DFT (PBEsol) predicts that MgTiIrGa in F-43m has a bulk elastic modulus of 162 GPa.
GFN1-xTB (tight binding) predicts that InGa₂Al₃P₆ in Pmm2 has a bulk elastic modulus of 71 GPa.
PET-OMAD-S (machine-learned potential) predicts that KBeP in P63/mmc has a bulk elastic modulus of 47 GPa.
DFT (PBEsol) gives ZrInSb₂ in Amm2 a bulk elastic modulus of 80 GPa.
HSE06 hybrid DFT gives PbMg₂ZnSeTe₃ in Amm2 a bulk elastic modulus of 42 GPa.
DFT (PBEsol) gives Cs₂MgI₃Cl in Immm a bulk elastic modulus of 16 GPa.
DFT (PBEsol) gives CdInSbSe in R3m a bulk elastic modulus of 45 GPa.
DFT (PBEsol) gives NaBeAs in P4/nmm a bulk elastic modulus of 48 GPa.
DFT (PBEsol) predicts that In₃Ga₃P₄Sb₂ in P3m1 has a bulk elastic modulus of 61 GPa.
PET-OMAD-S (machine-learned potential) gives CaMgPd₂Si₂ in P-3m1 a bulk elastic modulus of 86 GPa.
MACE-MPA-0 (machine-learned potential) predicts that Y2NiIn in P4/mmm has a bulk elastic modulus of 64 GPa.
rVV10 predicts that VSnS2Se2 in P-3m1 has a bulk elastic modulus of 39 GPa.